Relaxed structures from a DFT study of interstitial Li at the perfect basal screw dislocation in AlN (P63mc)

They can include metastable forms and reference structures, such as a clean host or a free molecule. Learned potentials proposed many of the starting structures, and made any amorphous part.

The defect in the dipole's cell (Al288LiN288, charge +3), relaxed in r2SCAN:
577
Lattice="16.2484 -14.9327 1.5532 16.1962 14.9327 -1.5536 0 0 12.4276" pbc="T T T"
N 22.749 7.129 -0.705
Al 10.138 7.754 -0.594
Al 20.95 7.76 -0.49
N 20.951 9.648 -0.471
Al 11.943 10.231 -0.456
Al 11.947 5.283 -0.372
N 11.936 7.182 -0.431
N 17.338 7.165 -0.361
Al 15.54 7.759 -0.355
N 15.545 9.653 -0.368
Al 17.339 10.243 -0.366
N 21.002 4.609 -0.312
N 15.541 4.681 -0.256
Al 17.326 5.274 -0.263
N 17.334 12.137 -0.307
Al 15.543 12.722 -0.288
N 11.924 2.196 -0.143
Al 15.491 2.784 -0.09
N 17.262 2.17 -0.042
N 25.392 2.177 0.071
Al 20.828 2.734 0.086
Al 29.102 2.774 0.065
N 15.523 -0.312 0.157
Al 11.947 0.295 0.173
Al 17.298 0.271 0.161
N 3.779 2.198 0.165
N 17.324 -2.81 0.327
Al 15.532 -2.207 0.289
N 20.88 -0.385 0.32
N 11.956 -2.788 0.358
Al 20.887 -2.281 0.449
N 10.188 -0.299 0.355
Al 10.169 -2.181 0.496
Al 7.445 2.795 0.513
Al 25.511 5.316 0.502
N 10.166 -5.25 0.599
N 7.443 4.693 0.583
Al 22.743 -4.7 0.66
N 22.722 -2.772 0.673
Al 22.654 0.004 0.716
Al 23.655 7.764 0.824
N 26.388 -5.271 0.931
Al 6.54 -4.664 0.907
N 6.525 -2.775 0.943
N 23.732 4.674 0.909
N 9.218 7.179 0.948
Al 26.398 -2.234 1.042
Al 9.228 5.273 0.963
N 22.521 1.918 1.064
N 20.035 7.155 1.08
Al 12.844 7.759 1.13
N 12.847 9.657 1.107
Al 20.033 10.249 1.099
N 28.185 -2.799 1.175
Al 4.736 -2.196 1.155
N 26.404 -0.319 1.157
N 9.178 2.198 1.248
Al 24.063 2.88 1.221
N 12.85 4.689 1.211
Al 20.011 5.277 1.206
N 14.641 7.174 1.203
Al 18.232 7.76 1.18
N 18.243 9.65 1.18
Al 14.646 10.236 1.186
Al 28.203 0.241 1.332
Al 6.48 0.331 1.287
N 18.228 4.674 1.302
Al 14.638 5.278 1.281
N 14.642 12.133 1.252
Al 18.235 12.731 1.254
N 4.721 -0.304 1.354
N 31.784 -0.311 1.39
Al 1.13 0.289 1.428
Al 12.824 2.794 1.402
N 19.832 2.134 1.547
N 14.606 2.191 1.484
Al 18.103 2.777 1.497
N 14.67 -12.758 1.606
N 28.206 2.147 1.603
Al 18.251 -12.144 1.667
N 12.851 -0.3 1.746
N 18.183 -0.342 1.75
Al 14.625 0.289 1.69
Al 26.513 2.784 1.679
N 12.884 -10.268 1.845
N 18.258 -10.245 1.818
Al 14.682 -9.661 1.808
Al 19.943 0.241 1.809
Al 4.687 2.806 1.763
Al 20.049 -9.649 1.92
N 14.654 -7.77 1.895
Al 18.243 -7.183 1.928
N 18.234 -5.29 1.935
Al 14.649 -4.687 1.916
N 14.64 -2.797 1.855
Al 12.852 -2.191 1.89
Al 18.206 -2.236 1.884
Al 9.217 0.286 1.9
N 6.438 2.181 1.929
N 20.042 -7.753 2.022
Al 12.872 -7.159 1.951
N 12.855 -5.276 1.983
Al 20.026 -4.726 2.028
N 20.003 -2.832 2.002
N 26.41 4.648 2.002
N 9.262 -7.749 2.112
N 9.233 -2.771 2.093
Al 6.507 5.268 2.127
Al 23.67 -7.181 2.248
N 23.674 -5.262 2.235
Al 9.248 -4.661 2.169
N 23.712 -0.446 2.204
Al 23.684 -2.327 2.271
N 7.457 -5.279 2.431
N 22.73 7.148 2.406
Al 25.486 -4.724 2.483
Al 7.453 -2.176 2.485
Al 22.7 5.272 2.467
Al 10.141 7.746 2.521
N 25.481 -2.82 2.562
N 10.161 4.691 2.565
Al 20.931 7.765 2.615
N 20.945 9.651 2.635
N 3.829 -2.794 2.708
N 7.496 -0.288 2.697
Al 25.428 0.199 2.688
N 22.415 2.018 2.681
Al 11.948 5.28 2.739
N 11.939 7.177 2.679
N 17.339 7.168 2.748
N 15.545 9.654 2.741
Al 11.944 10.229 2.655
Al 17.339 10.244 2.742
Al 29.103 -2.224 2.754
Al 10.151 2.804 2.793
N 20.925 4.662 2.764
Al 17.323 5.279 2.848
Al 15.539 7.76 2.755
N 17.334 12.138 2.801
Al 15.544 12.723 2.821
N 29.102 -0.323 2.874
N 15.539 4.682 2.853
N 2.03 -0.305 2.959
Al 3.812 0.308 2.954
Al 30.893 0.273 2.96
N 11.923 2.198 2.972
N 25.25 2.21 3.041
Al 15.489 2.784 3.03
Al 20.715 2.787 3.005
N 17.264 2.176 3.084
N 17.353 -12.747 3.193
Al 15.576 -12.156 3.182
Al 29.114 2.784 3.179
N 15.568 -10.26 3.346
N 15.519 -0.311 3.267
Al 11.945 0.297 3.284
Al 17.292 0.274 3.272
N 3.78 2.197 3.272
Al 17.361 -9.66 3.379
Al 12.009 -9.641 3.424
N 17.321 -2.807 3.443
Al 15.529 -2.206 3.399
N 20.897 -0.377 3.4
N 20.959 -10.226 3.474
N 11.956 -7.759 3.508
N 17.345 -7.766 3.472
Al 15.555 -7.173 3.451
N 15.543 -5.283 3.47
Al 11.958 -4.676 3.544
Al 17.335 -4.701 3.484
N 11.952 -2.792 3.467
N 10.187 -0.298 3.462
Al 20.952 -7.186 3.598
N 20.95 -5.285 3.597
Al 20.909 -2.279 3.557
Al 10.168 -2.179 3.603
Al 22.669 0.107 3.605
Al 7.444 2.794 3.621
Al 25.459 5.291 3.603
Al 10.172 -7.145 3.656
N 10.16 -5.265 3.705
N 7.443 4.692 3.691
N 22.753 -7.758 3.777
Al 22.743 -4.726 3.781
N 22.722 -2.821 3.792
Al 23.593 2.754 3.932
Al 23.648 7.781 3.925
Al 6.536 -4.666 4.01
N 6.524 -2.776 4.048
N 23.66 4.624 3.994
N 26.395 -5.285 4.051
Al 26.405 -2.224 4.139
Al 9.229 5.27 4.073
N 9.22 7.173 4.06
N 26.407 -0.29 4.227
N 20.034 7.168 4.195
Al 12.846 7.758 4.239
N 12.848 9.656 4.216
Al 20.032 10.25 4.207
N 28.186 -2.799 4.284
Al 4.734 -2.198 4.261
N 12.855 4.689 4.322
Al 20.007 5.29 4.321
N 14.643 7.172 4.313
Al 18.231 7.764 4.292
N 18.241 9.653 4.289
Al 14.644 10.239 4.295
Al 6.479 0.331 4.394
Al 28.199 0.266 4.425
N 9.177 2.198 4.357
N 18.237 4.672 4.411
Al 14.644 5.276 4.394
N 14.638 12.137 4.361
Al 18.234 12.732 4.363
N 4.72 -0.305 4.461
N 31.786 -0.311 4.5
Al 1.131 0.289 4.537
Al 12.831 2.794 4.516
N 14.617 2.192 4.605
N 19.949 2.165 4.615
Al 18.167 2.775 4.604
N 14.675 -12.758 4.715
N 28.154 2.179 4.676
Al 18.252 -12.144 4.774
N 18.215 -0.322 4.847
Al 14.629 0.291 4.803
Al 26.427 2.826 4.755
N 12.886 -10.26 4.946
N 18.259 -10.246 4.925
Al 14.684 -9.656 4.914
N 12.854 -0.299 4.855
Al 19.984 0.262 4.895
Al 4.686 2.806 4.871
Al 20.049 -9.649 5.029
N 14.653 -7.766 5.001
Al 18.246 -7.178 5.036
N 18.241 -5.283 5.044
Al 14.649 -4.685 5.023
N 14.64 -2.793 4.966
Al 12.852 -2.191 4.997
Al 18.22 -2.223 4.988
Al 9.217 0.287 5.009
N 6.436 2.18 5.036
N 20.042 -7.755 5.133
Al 12.869 -7.158 5.056
N 12.855 -5.275 5.089
Al 20.033 -4.712 5.138
N 20.017 -2.812 5.112
N 26.386 4.683 5.097
N 9.239 -7.766 5.214
N 9.234 -2.768 5.198
N 23.723 -0.355 5.196
Al 6.507 5.268 5.235
N 23.681 -5.273 5.349
Al 9.247 -4.656 5.271
Al 23.68 -2.265 5.342
Al 23.674 -7.184 5.362
N 7.456 -5.268 5.536
N 22.742 7.162 5.51
Al 25.482 -4.707 5.586
Al 7.452 -2.175 5.59
Al 22.703 5.296 5.559
Al 10.139 7.756 5.629
N 25.475 -2.792 5.658
N 22.644 2.122 5.702
N 10.162 4.69 5.674
Al 20.934 7.769 5.729
N 20.947 9.655 5.744
N 3.828 -2.792 5.815
N 7.497 -0.288 5.804
Al 25.479 0.216 5.786
Al 11.949 5.282 5.847
N 11.937 7.181 5.786
N 15.545 9.653 5.849
Al 11.942 10.232 5.762
Al 29.099 -2.215 5.86
Al 10.153 2.803 5.902
N 20.953 4.682 5.872
N 17.343 7.163 5.859
Al 15.543 7.758 5.864
Al 17.338 10.246 5.851
N 17.331 12.14 5.91
Al 15.54 12.726 5.929
N 29.091 -0.308 5.974
N 15.555 4.678 5.965
Al 17.34 5.27 5.963
N 2.029 -0.305 6.068
Al 3.811 0.308 6.062
Al 30.888 0.278 6.064
N 11.925 2.198 6.08
Al 15.53 2.781 6.14
Al 20.894 2.79 6.083
N 17.33 2.181 6.196
N 17.354 -12.747 6.301
Al 15.579 -12.153 6.289
N 25.523 2.164 6.256
Al 29.097 2.784 6.273
N 15.541 -0.303 6.372
Al 11.947 0.298 6.392
Al 17.322 0.28 6.378
N 3.778 2.197 6.379
N 15.569 -10.257 6.451
Al 17.362 -9.657 6.485
Al 11.999 -9.637 6.521
N 17.33 -2.796 6.546
Al 15.538 -2.201 6.504
N 20.943 -0.316 6.485
N 20.959 -10.228 6.582
N 11.953 -7.754 6.611
N 17.346 -7.763 6.578
Al 15.557 -7.17 6.557
N 15.547 -5.279 6.576
Al 11.959 -4.673 6.648
Al 17.339 -4.693 6.589
N 11.953 -2.789 6.574
N 10.189 -0.297 6.569
Al 22.708 0.255 6.602
Al 23.932 2.937 6.617
Al 20.957 -7.179 6.704
Al 10.17 -7.137 6.748
N 20.962 -5.277 6.699
Al 10.169 -2.176 6.708
Al 20.935 -2.233 6.655
Al 7.445 2.794 6.728
Al 25.524 5.353 6.72
N 10.16 -5.259 6.803
N 7.443 4.691 6.798
N 22.753 -7.761 6.887
Al 22.753 -4.698 6.88
N 22.742 -2.781 6.881
Al 23.657 7.805 7.029
Al 6.536 -4.656 7.117
N 23.716 4.677 7.094
N 26.389 -5.27 7.158
N 6.524 -2.769 7.154
Al 26.4 -2.221 7.249
Al 9.228 5.274 7.178
N 9.217 7.178 7.165
N 26.403 -0.311 7.349
N 20.041 7.158 7.308
Al 12.847 7.76 7.345
N 12.846 9.658 7.324
Al 20.032 10.255 7.315
N 28.184 -2.797 7.39
Al 4.734 -2.194 7.368
N 12.859 4.689 7.428
Al 20.035 5.27 7.442
N 14.644 7.171 7.419
Al 18.238 7.759 7.4
N 18.244 9.651 7.395
Al 14.644 10.239 7.402
Al 6.48 0.332 7.501
Al 28.197 0.265 7.539
N 9.176 2.197 7.463
N 18.265 4.663 7.526
Al 14.65 5.274 7.5
N 14.635 12.137 7.468
Al 18.233 12.734 7.469
N 4.72 -0.303 7.568
N 31.778 -0.307 7.608
Al 1.126 0.291 7.644
Al 12.841 2.794 7.619
N 14.632 2.192 7.703
Al 18.258 2.766 7.719
N 14.665 -12.753 7.812
N 20.104 2.178 7.757
N 28.206 2.171 7.805
Al 18.25 -12.143 7.882
Al 14.639 0.293 7.906
Al 26.494 2.824 7.87
N 12.88 -10.256 8.044
N 18.259 -10.244 8.031
Al 14.681 -9.657 8.016
N 12.863 -0.297 7.959
N 18.247 -0.308 7.95
Al 20.03 0.269 8.01
Al 4.686 2.807 7.977
Al 20.049 -9.646 8.135
N 14.652 -7.765 8.104
Al 18.248 -7.175 8.141
N 18.247 -5.279 8.147
Al 14.652 -4.681 8.128
N 14.645 -2.79 8.069
Al 12.856 -2.188 8.102
Al 18.235 -2.214 8.089
Al 9.217 0.286 8.116
N 6.436 2.18 8.143
N 20.045 -7.75 8.238
Al 12.871 -7.153 8.159
N 12.857 -5.27 8.193
Al 20.04 -4.704 8.233
N 20.03 -2.805 8.199
N 26.419 4.697 8.202
N 9.255 -7.726 8.325
N 9.235 -2.762 8.302
N 23.664 -0.234 8.306
Al 6.506 5.27 8.34
Al 9.252 -4.649 8.375
Al 23.662 -2.191 8.433
Al 23.67 -7.175 8.467
N 23.674 -5.261 8.454
N 7.46 -5.251 8.641
N 22.741 7.2 8.602
Al 25.468 -4.687 8.69
Al 7.452 -2.175 8.699
Al 22.715 5.35 8.671
Al 10.135 7.762 8.731
N 25.448 -2.767 8.762
N 10.161 4.691 8.777
Al 20.933 7.779 8.835
N 3.828 -2.789 8.922
N 7.496 -0.287 8.912
Al 25.451 0.271 8.879
Al 11.947 5.284 8.95
N 11.933 7.183 8.891
N 20.944 9.662 8.852
Al 11.936 10.236 8.866
Al 29.094 -2.215 8.969
Al 10.153 2.804 9.004
N 20.991 4.661 9.001
N 17.347 7.159 8.964
Al 15.547 7.756 8.969
N 15.548 9.652 8.954
Al 17.341 10.244 8.957
N 17.334 12.138 9.016
Al 15.542 12.725 9.034
N 29.083 -0.312 9.091
N 15.561 4.677 9.07
Al 17.349 5.264 9.068
N 2.028 -0.303 9.173
Al 3.81 0.309 9.168
Al 30.881 0.277 9.176
N 11.925 2.196 9.179
Al 15.542 2.779 9.236
N 17.348 2.18 9.287
N 25.513 2.198 9.337
N 17.347 -12.745 9.407
Al 15.567 -12.155 9.396
Al 20.912 2.759 9.377
Al 29.094 2.781 9.4
N 15.549 -0.302 9.475
Al 11.948 0.297 9.495
Al 17.333 0.277 9.482
N 3.777 2.198 9.485
N 15.564 -10.258 9.556
Al 17.359 -9.658 9.59
Al 12.02 -9.63 9.633
N 17.335 -2.798 9.643
Al 15.542 -2.201 9.607
N 20.897 -0.356 9.619
Al 23.945 3.064 9.601
N 20.959 -10.227 9.687
N 17.345 -7.764 9.681
N 11.964 -7.747 9.718
Al 15.556 -7.171 9.662
N 15.547 -5.279 9.68
Al 17.34 -4.695 9.691
N 11.957 -2.785 9.679
N 10.19 -0.298 9.676
Al 20.959 -7.173 9.808
N 20.965 -5.265 9.804
Al 11.965 -4.667 9.755
Al 10.17 -2.178 9.816
Al 20.914 -2.245 9.765
Al 22.655 0.21 9.816
Al 7.445 2.794 9.833
Al 25.551 5.381 9.822
Al 10.188 -7.113 9.861
N 10.166 -5.242 9.91
N 22.552 2.059 9.869
N 7.443 4.692 9.903
N 22.752 -7.758 9.991
Al 22.755 -4.676 9.982
N 22.744 -2.74 9.989
N 23.762 4.782 10.131
Al 23.662 7.78 10.149
Al 6.538 -4.661 10.229
N 26.382 -5.261 10.259
N 6.525 -2.772 10.263
Al 26.384 -2.208 10.349
Al 9.227 5.274 10.282
N 9.215 7.179 10.268
N 20.046 7.15 10.414
Al 12.845 7.761 10.448
N 12.846 9.659 10.425
Al 20.034 10.253 10.425
N 28.17 -2.792 10.496
Al 4.735 -2.196 10.476
N 26.368 -0.293 10.459
N 12.854 4.69 10.53
N 14.641 7.172 10.522
Al 18.241 7.755 10.506
N 18.246 9.648 10.502
Al 14.645 10.238 10.506
Al 6.48 0.331 10.608
Al 28.177 0.269 10.648
N 9.177 2.197 10.568
N 18.264 4.665 10.639
Al 14.644 5.275 10.598
Al 20.048 5.263 10.552
N 14.636 12.136 10.572
Al 18.235 12.732 10.576
N 4.72 -0.303 10.674
N 31.782 -0.31 10.713
Al 1.128 0.29 10.75
Al 12.834 2.794 10.717
N 14.62 2.19 10.793
N 14.665 -12.755 10.931
N 19.98 2.145 10.95
N 28.157 2.175 10.927
Al 18.2 2.765 10.851
Al 18.249 -12.143 10.987
Al 14.636 0.29 11.007
Al 26.414 2.813 11.017
N 18.257 -10.243 11.137
Al 14.683 -9.658 11.127
N 12.859 -0.298 11.064
N 18.215 -0.329 11.071
Al 19.99 0.243 11.14
Al 4.686 2.807 11.083
N 12.885 -10.258 11.161
Al 20.049 -9.645 11.239
N 14.655 -7.767 11.212
Al 18.244 -7.18 11.246
Al 14.652 -4.685 11.234
N 14.645 -2.793 11.171
Al 12.857 -2.189 11.208
Al 18.218 -2.228 11.2
Al 9.217 0.286 11.222
N 6.437 2.181 11.249
N 20.044 -7.748 11.341
Al 12.874 -7.155 11.271
N 12.857 -5.272 11.302
N 18.239 -5.286 11.252
Al 20.031 -4.718 11.34
N 20.013 -2.824 11.308
N 26.407 4.686 11.321
N 9.278 -7.7 11.429
N 9.234 -2.768 11.412
Al 6.507 5.269 11.446
Al 9.251 -4.658 11.488
N 23.639 -0.229 11.547
Al 23.669 -7.174 11.568
N 23.67 -5.256 11.555
Al 23.656 -2.203 11.57
Li 23.459 1.732 11.619
N 7.458 -5.266 11.754
Al 25.467 -4.688 11.797
Al 7.453 -2.176 11.806
Al 22.768 5.236 11.791
N 25.445 -2.762 11.876
N 10.16 4.692 11.883
N 3.829 -2.791 12.031
N 7.496 -0.288 12.019
Al 25.475 0.219 12.043
Al 29.095 -2.218 12.07
Al 10.152 2.804 12.11
N 29.086 -0.315 12.189
N 2.03 -0.304 12.28
Al 3.812 0.309 12.275
Al 30.885 0.274 12.279
N 17.352 -12.745 12.514
Al 15.574 -12.155 12.503
N 15.567 -10.259 12.666
Al 17.36 -9.659 12.699
Al 12.011 -9.643 12.747
N 20.958 -10.225 12.793
N 11.965 -7.756 12.829
N 17.344 -7.766 12.79
Al 15.554 -7.175 12.771
N 15.542 -5.284 12.789
Al 17.335 -4.703 12.799
Al 20.954 -7.181 12.916
N 20.954 -5.276 12.914
Al 11.963 -4.671 12.865
Al 10.187 -7.125 12.981
N 22.752 -7.757 13.096
